First-principles data

When Ge substituting for Sb in paraelectric SbSI (space group Pnma) (1 in 8) is calculated with r2SCAN+rVV10, the cell spin magnetic moment is 1 μB and the maximum local spin moment is 0.227 μB. When P_O (next to 1 Sc and 2 Ta) in scandium orthotantalate (space group Cmmm) (1-in-16 doping, with -3% equibiaxial strain parallel to (100), a {110} plane of the underlying tetragonal lattice) is calculated with DFT (PBEsol), the cell spin magnetic moment is 1 μB and the maximum local spin moment is 0.301 μB. We ran PBE+U on a neutral Li-on-Cr antisite in Li3CrO4 (space group Pmn21) (32-atom cell) and found that its cell spin magnetic moment is 1 μB and its maximum local spin moment is 0.390 μB. We ran r2SCAN meta-GGA on S_Br in P-gold monobromide (1-in-16 doping, with +1.2% equibiaxial strain parallel to (001)) (remark: doubtful: the moment doesn't fit the electron count, so bands are partly filled on this k-mesh) and found that its cell spin magnetic moment is 0.880 μB and its maximum local spin moment is 0.345 μB. When neutral V_Al (site 2 of 2) in rhombohedral aluminium carbide (28-atom simulation cell) is calculated with r2SCAN meta-GGA (remark: doubtful), the cell spin magnetic moment is 0.393 μB and the maximum local spin moment is 0.316 μB. When neutral Zn_Se (next to 1 Mg and 3 Zn) in Cd3MgZn2S4Se2 (space group P3m1) (36-atom simulation cell) is calculated with r2SCAN+D4 (remark: doubtful), the cell spin magnetic moment is 0.459 μB and the maximum local spin moment is 0.045 μB. We ran DFT (PBE) on a neutral Na vacancy in NaH (space group I4/mmm) (under +1% of biaxial strain in the (001) plane, 32-atom cell) and found that its cell spin magnetic moment is 0.999 μB and its maximum local spin moment is 0.037 μB. When Ag_Pd in Na2PdC2 (space group P-3m1) (1 in every 6 substituted) is calculated with HSE06 hybrid DFT (remark: doubtful), the cell spin magnetic moment is 0.500 μB and the maximum local spin moment is 0.010 μB.